First-principles data

At the WC level, PbGa [P63/mmc] shows a density of states within about 0.2 eV of the Fermi level of 0.400 states/eV per atom and a mean Fermi velocity of 10.16 10⁵ m/s.
At the PBEsol level, NiSi2 [Fm-3m] (at 9 GPa) shows a density of states within about 0.2 eV of the Fermi level of 0.290 states/eV per atom and a mean Fermi velocity of 6.326 10⁵ m/s.
At the LDA (VWN) level, α-tin [Fd-3m] (remark: doubtful) shows a density of states within about 0.2 eV of the Fermi level of 0.103 states/eV per atom.
At the r2SCAN level, a sheet of FeCoTe2 (+0.75% biaxial strain in its plane) (remark: doubtful) shows a density of states within about 0.2 eV of the Fermi level of 0.504 states/eV per atom, an energy relative to the unstrained cell of 0.273 meV/atom and a mean in-plane stress, positive in tension of 0.511 N/m.
At the PBE level, elemental silver [R-3m] shows a density of states within about 0.2 eV of the Fermi level of 0.285 states/eV per atom and a mean Fermi velocity of 13.03 10⁵ m/s.
At the RPBE level, Cd2NF [R-3m] (under uniaxial strain of +1% in the [0001] direction) shows a density of states within about 0.2 eV of the Fermi level of 0.130 states/eV per atom, an energy relative to the unstrained cell of 0.311 meV/atom and a uniaxial stress, positive in tension of 0.733 GPa.
According to LAK, ordered SnSe0.5Te1.5 [P3m1] has a density of states within about 0.2 eV of the Fermi level of 0.476 states/eV per atom.
At the PBE+D3(BJ) level, SbGaSe2Te [Pm] (under uniaxial strain of +1.5% in the [100] direction) shows a density of states within about 0.2 eV of the Fermi level of 0.305 states/eV per atom, an energy relative to the unstrained cell of 0.927 meV/atom and a uniaxial stress, positive in tension of 0.703 GPa.
Measurements on MnS (α, Fm-3m) at ambient pressure find an ordered moment of 5 μB (for Mn, 4.2 K). According to PBEsol, MnS [P63/mmc] (at 5 GPa) has a density of states within about 0.2 eV of the Fermi level of 0.405 states/eV per atom and a largest spin moment on one atom of 2.447 μB.
At the r2SCAN level, RuNi [P4/mmm] (keeping the NiFe lattice) shows a density of states within about 0.2 eV of the Fermi level of 1.042 states/eV per atom, a mean Fermi velocity of 4.727 10⁵ m/s and a largest spin moment on one atom of 0.000 μB.
At the vdW-DF level, La3In [P63/mmc] (-1.2% biaxial strain in the (10-10) plane) shows a density of states within about 0.2 eV of the Fermi level of 1.518 states/eV per atom, an energy relative to the unstrained cell of 1.101 meV/atom and a mean in-plane stress, positive in tension of -0.586 GPa.
According to WC, titanium arsenide [Fm-3m] (-3% (001) biaxial strain) has a density of states within about 0.2 eV of the Fermi level of 0.695 states/eV per atom, a mean Fermi velocity of 4.752 10⁵ m/s, an energy relative to the unstrained cell of 36.48 meV/atom and a mean in-plane stress, positive in tension of -12.24 GPa.
At the PBE level, W3ZrC4 [R-3m] (keeping the ZrNb3C4 lattice) shows a density of states within about 0.2 eV of the Fermi level of 0.449 states/eV per atom.
At the PBE+D3(BJ) level, WNbS4 [Cm] (biaxially strained by +2% in the (100) plane, cell otherwise fixed) shows a density of states within about 0.2 eV of the Fermi level of 0.431 states/eV per atom, an energy relative to the unstrained cell of 11.11 meV/atom and a mean in-plane stress, positive in tension of 5.091 GPa.
According to PBE, Fe3Co2Ni [Cmmm] has a density of states within about 0.2 eV of the Fermi level of 0.990 states/eV per atom, a spin polarisation near the Fermi level of -72.40 % and a largest spin moment on one atom of 2.738 μB.
According to PBEsol, NiPdPtFe [P2/m] has a density of states within about 0.2 eV of the Fermi level of 1.073 states/eV per atom, a mean Fermi velocity of 2.968 10⁵ m/s, a spin polarisation near the Fermi level of -61.87 % and a largest spin moment on one atom of 2.946 μB.
According to PBE, InGaPSb [P3m1] has a density of states within about 0.2 eV of the Fermi level of 0.160 states/eV per atom and a mean Fermi velocity of 3.436 10⁵ m/s.
At the r2SCAN level, Ni2SiAl [P4/mmm] (keeping the Ni2GaAl lattice) shows a density of states within about 0.2 eV of the Fermi level of 0.273 states/eV per atom, a mean Fermi velocity of 8.080 10⁵ m/s and a largest spin moment on one atom of 0.000 μB.
According to PBE, Ga4N [Pm-3m] has a density of states within about 0.2 eV of the Fermi level of 0.480 states/eV per atom.
At the LDA (VWN) level, TaTiSiGe [Pmmm] (-3% (010) biaxial strain) shows a density of states within about 0.2 eV of the Fermi level of 0.447 states/eV per atom.
According to PBEsol, NbRuC2 [P-6m2] (at 6 gigapascals) has a density of states within about 0.2 eV of the Fermi level of 0.789 states/eV per atom and a mean Fermi velocity of 2.740 10⁵ m/s.
At the PBE level, ReTaS4 [P-6m2] (at 1 gigapascals) shows a density of states within about 0.2 eV of the Fermi level of 0.738 states/eV per atom.
At the WC level, Ge2Ga2Te5 [P-3m1] (+2.4% biaxial strain in the (0001) plane) (remark: doubtful) shows a density of states within about 0.2 eV of the Fermi level of 0.388 states/eV per atom.
At the r2SCAN level, a two-dimensional crystal of ReTiS4 shows a density of states within about 0.2 eV of the Fermi level of 0.258 states/eV per atom.